InGaZnO4 with an amorphous structure, O atom (bonded to 2 In, 1 Ga and 1 Zn; 2.79 Å from the defect) at an O vacancy holding one H (charge -1; as H on metal; the missing O was bonded to 1 In, 2 Ga and 1 Zn; nearest metals Ga at 1.8 Å, Ga at 2.1 Å, In at 2.3 Å, Zn at 2.4 Å and In at 3.7 Å) / r2SCAN meta-GGA (remark: not checked against measurements; a learned potential made the glass; metals trap two of the electrons, and in HSE06 such forms are almost never as stable as charge +1; without the cell's charged background, about 0.2 eV higher per unit of positive charge; with the core hole its sign may differ) / ΔEB(O 1s, initial state) with respect to the pristine-film O average: 0.42 eV / O 1s binding energy shift in the initial-state approximation, relative to the same atom without the defect: 0.26 eV